[HSE06 on r²SCAN+rVV10 geometries] polar orthorhombic (Pca21) HfO2 with Ti on 6.25% of the cation sites, clamped to the polar phase's (111) plane at -3% biaxial strain, in its own lowest orientation, one quasi-random Hf30Ti2O64 cell (remark: not checked against measurements): film energy relative to the polar orthorhombic phase (Pca2_1) film = -1.0 meV per formula unit